First-principles data

formula  case  functional  remark  result
hydroxylated (101) face of α-cristobalite SiO<sub>2</sub> with 4.9 OH nm⁻² present as single silanols  band of the O-H stretch of weakly hydrogen-bonded OH bonded to Si (one mode per cell) at the reacting site before the step O-HfBr3* + H2S → O-HfBr2(SH)* + HBr (earlier: HfBr4 binds at O-H and loses Br as HBr), 1.6 nm² cell  HSE06-D3(BJ)  not checked against measurements  out-of-plane IR intensity per cell 130 km/mol
amorphous InGaZnO<sub>4</sub> with a surface OH density of 6.9 nm⁻²  band of the antisymmetric C-H stretch of CH3 bonded to C (6 modes per cell) at the reacting site before the step O-H* + O-SiH2(NHtBu)* → (O)2SiH2* + tBuNH2 (earlier: SiH2(NHtBu)2 binds at O-H and loses NHtBu as tBuNH2), 1.2 nm² cell  DFT-PBEsol  not checked against measurements; one small patch, and a learned potential made the glass; rough, from few k-points  infrared band strength per cell, summed over the two in-plane axes 61 km/mol
O/Ru(0001) at θ = 1/4 ML, hcp hollow sites, (2×2)  band of the O-C stretch of CH3 bonded to O (one mode per cell) at the reacting site after the step MeOH → OMe* + H* (MeOH dissociates at a bond to H), 1.0 nm² cell  rev-vdW-DF2  not checked against measurements; the product may have lower forms  out-of-plane IR intensity per cell 53 km/mol
H/Si(001)-(2×1) (fully covered apart from the reacting sites)  band of the umbrella of SiH3 bonded to Si (one mode per cell) at the reacting site after the step SiH3Cl(g) → SiH3* + Cl* (at the two atoms of one dimer (bare Si and bare Si)), 2.4 nm² cell  rev-vdW-DF2  not checked against measurements; the product may have lower forms  out-of-plane IR intensity per cell 110 km/mol